We ran r2SCAN meta-GGA on NbRuLi2O6 (P2/c) and found that its largest transfer integral within the frontier d-band manifold is 0.275 eV, its frontier d-level spread is 0.04 eV, its bandwidth W of the frontier d states is 1.65 eV and its number of dimensions spanned by the strong hopping paths is 1.
When layered TiLiO2 is calculated with r2SCAN meta-GGA, the largest transfer integral within the frontier d-band manifold is 0.463 eV, the frontier d-level spread is 0.12 eV, the bandwidth W of the frontier d states is 2.72 eV and the number of dimensions spanned by the strong hopping paths is 2.
When Nb4K7Se12 (P-62m) is calculated with r2SCAN meta-GGA, the largest transfer integral within the frontier d-band manifold is 0.239 eV, the frontier d-level spread is 0.28 eV, the bandwidth W of the frontier d states is 1.46 eV and the number of dimensions spanned by the strong hopping paths is 2.
When Ba2Sr5Ta4V2O21 (R32) is calculated with r2SCAN meta-GGA, the largest transfer integral within the frontier d-band manifold is 0.284 eV, the frontier d-level spread is 0.04 eV, the bandwidth W of the frontier d states is 1.35 eV and the number of dimensions spanned by the strong hopping paths is 2.
When cubic perovskite MoBaO3 is calculated with r2SCAN meta-GGA, the largest transfer integral within the frontier d-band manifold is 0.384 eV, the frontier d-level spread is 0.00 eV, the bandwidth W of the frontier d states is 3.49 eV and the number of dimensions spanned by the strong hopping paths is 3.
When NbK2Se3 (P63/mcm) is calculated with r2SCAN meta-GGA, the largest transfer integral within the frontier d-band manifold is 0.215 eV, the frontier d-level spread is 0.12 eV, the bandwidth W of the frontier d states is 1.23 eV and the number of dimensions spanned by the strong hopping paths is 2.
When rhombohedral V2O3 is calculated with r2SCAN meta-GGA, the largest transfer integral within the frontier d-band manifold is 0.500 eV, the frontier d-level spread is 0.19 eV, the bandwidth W of the frontier d states is 2.69 eV and the number of dimensions spanned by the strong hopping paths is 3.